| Crystal | Case | Functional | Remark | Bader charge of the reacting H atom at the transition state [e] |
|---|---|---|---|---|
| bare RuO2(110) | etch step *OH + *OH → *O + H2O(g) (H2O forming from OH and a neighbouring OH; once the site has reacted with 2 HBr), 1.18 nm² cell | r2SCAN+rVV10 | r2SCAN+rVV10's magnetism here may be an artefact | 0.62 |